divanadium nitride (V$_{2}$N) in P$\bar{3}$1m, dissolved Hf, rich limits set by the pure elements or spontaneous vacancies, ignoring other compounds | r²SCAN (remark: this method missed its lab check) | activation energy for V-vacancy-mediated diffusion at equilibrium under V-rich conditions, referenced to the most stable site: 5.14 eV | activation energy for V-vacancy-mediated diffusion at equilibrium under N-rich conditions, referenced to the most stable site: 3.50 eV
vanadium nitride (VN) in P$\bar{6}$m2, dissolved Cr, rich limits set by the pure elements or spontaneous vacancies, ignoring other compounds | PBEsol on r2SCAN geometries (remark: the same calculation in r2SCAN missed its lab check) | activation energy for V-vacancy-mediated diffusion at equilibrium under V-rich conditions, referenced to the most stable site: 7.65 eV | activation energy for V-vacancy-mediated diffusion at equilibrium under N-rich conditions, referenced to the most stable site: 4.89 eV